First-principles data

gaseous HfCp(OMe)⁻, doublet, anion of: (cyclopentadienyl)(methoxo)hafnium by ωB97X-D3(BJ) → min. Hf-C distance (centre to ligand) 2.486 Å, maximum centre-to-ligand Hf–C distance 2.621 Å, Hf–O separation 1.944 Å, Cp–Hf–O bond angle 177 deg
gaseous Hf(EtCp)(NMe2)2⁺, singlet, rearranged, cation of: bis(dimethylamido)(ethylcyclopentadienyl)hafnium by ωB97X-D3(BJ) → shortest hafnium–carbon distance 2.431 Å, shortest hafnium–nitrogen distance 1.988 Å
gaseous HfCp2, name: bis(cyclopentadienyl)hafnium by ωB97X-D3(BJ) (remark: a ground state's spin is unsure) → min. Hf-C distance (centre to ligand) 2.426 Å, maximum centre-to-ligand Hf–C distance 2.528 Å, ∠Cp–Hf–Cp 155 deg
gaseous Hf(MeCp)Me⁺, doublet, cation of: methyl(methylcyclopentadienyl)hafnium by ωB97X-D3(BJ) → min. Hf-C distance (centre to ligand) 2.161 Å, maximum centre-to-ligand Hf–C distance 2.446 Å, C-Hf-MeCp angle 113 degrees
gaseous HfCpH3⁻, doublet, anion of: (cyclopentadienyl)trihydridohafnium by ωB97X-D3(BJ) → min. Hf-C distance (centre to ligand) 2.368 Å, maximum centre-to-ligand Hf–C distance 2.570 Å, min. Hf-H distance (centre to ligand) 1.922 Å, maximum centre-to-ligand Hf–H distance 1.963 Å, min ∠(Cp–Hf–H) 107 deg, largest Cp(centroid)–Hf–H angle 131 deg
gaseous Hf(CH2SiMe3)Cl3⁺, doublet, rearranged, cation of: trichloro(trimethylsilylmethyl)hafnium by ωB97X-D3(BJ) → shortest hafnium–carbon distance 2.598 Å, shortest hafnium–chlorine distance 2.293 Å
gaseous Hf(MeCp)2(OMe), name: methoxobis(methylcyclopentadienyl)hafnium by ωB97X-D3(BJ) → min. Hf-C distance (centre to ligand) 2.462 Å, maximum centre-to-ligand Hf–C distance 2.514 Å, Hf–O separation 1.959 Å, MeCp-Hf-MeCp angle 136 degrees, MeCp-Hf-O angle 112 degrees
gaseous HfCp(OH)⁺, doublet, cation of: (cyclopentadienyl)(hydroxo)hafnium by ωB97X-D3(BJ) → min. Hf-C distance (centre to ligand) 2.380 Å, maximum centre-to-ligand Hf–C distance 2.489 Å, Hf–O separation 1.876 Å, Cp–Hf–O bond angle 128 deg
gaseous HfCp2⁻, quartet, anion of: bis(cyclopentadienyl)hafnium by ωB97X-D3(BJ) (remark: more diffuse functions might bind the anion more) → min. Hf-C distance (centre to ligand) 2.435 Å, maximum centre-to-ligand Hf–C distance 2.495 Å, ∠Cp–Hf–Cp 145 deg
gaseous HfCpF2, name: (cyclopentadienyl)difluorohafnium by ωB97X-D3(BJ) → min. Hf-C distance (centre to ligand) 2.455 Å, maximum centre-to-ligand Hf–C distance 2.508 Å, distance from the hafnium centre to a ligand fluorine atom 1.928 Å, Cp–Hf–F bond angle 123 deg, fluorine–hafnium–fluorine angle 114 deg
gaseous HfCp2(NH2)2, name: diamidobis(cyclopentadienyl)hafnium by ωB97X-D3(BJ) → min. Hf-C distance (centre to ligand) 2.514 Å, maximum centre-to-ligand Hf–C distance 2.540 Å, distance from the hafnium centre to a ligand nitrogen atom 2.080 Å, ∠Cp–Hf–Cp 131 deg, min ∠(Cp–Hf–N) 104 deg, largest Cp(centroid)–Hf–N angle 105 deg